Au4CuGa2 (#55), neutral Au vacancy (13-fold site), simulation box of 28 atoms by HISS -> DOS within ~0.4 eV of EF 0.255 states/eV per atom
AlGe13C2 (Cm), close pair by GGA-PBEsol -> DOS within ~0.4 eV of EF 0.156 states/eV per atom, binding energy Eb of the defect pair (negative for attraction) 0.624 eV